Calculated properties

With r²SCAN, we obtain for neutral Liᵢ in monoclinic TiCo₂Se₃ (P2₁/m) (supercell of 24 atoms) a density of states within about 0.4 eV of the Fermi level of 0.363 states/eV per atom, a spin polarisation near the Fermi level of -68.97 %, a net spin moment of the cell of 14.24 μB and a largest spin moment on one atom of 1.873 μB.
With r²SCAN+SOC, we obtain for vanadium replacing Ta in orthorhombic TaFeAs (Pnma) (on 1 of 8 sublattice sites) (remark: doubtful: it includes the strain energy of another functional's geometry) a substitution energy of 0.13 eV.
With r²SCAN, we obtain for Al substituting for Cd in CdInSbSe (R3m) (1 in 7) (remark: doubtful) a substitution energy of 0.58 eV.
Calculations on neutral Pd_Nb in tetragonal Nb₄Pd₅ (I4/mmm) (supercell of 27 atoms) with r²SCAN+SOC yield a density of states within about 0.4 eV of the Fermi level of 0.778 states/eV per atom.
Calculations on rhombohedral TaNb (R3̄m) with HSE yield a density of states within about 0.4 eV of the Fermi level of 0.694 states/eV per atom, a shear modulus (Hill average) of 65.25 GPa, a Young's modulus (Hill average) of 176.6 GPa, a highest zone-centre vibration of the computed cell of 335.4 cm⁻¹, an energy of mixing from Nb and Ta in the Fd-3m structure of -43.98 meV/atom and a Poisson's ratio (Hill average) of 0.353.
With r²SCAN, we obtain for neutral V_Zn (site 2 of 3) in rhombohedral CdZn₅S₃Se₃ (R3) (supercell of 24 atoms) (remark: doubtful) a net spin moment of the cell of 0.296 μB and a largest spin moment on one atom of 0.067 μB.
With HSE, we obtain for orthorhombic Rb₂MgHF₃ (100) (Immm) (t_film = 4.0 Å) an ionization potential of 5.14 eV.
With r²SCAN, we obtain for Zn_Pt in tetragonal RuRh₂Pt (I4/mmm) (Zn doping level: 12.5%) a density of states within about 0.4 eV of the Fermi level of 1.079 states/eV per atom.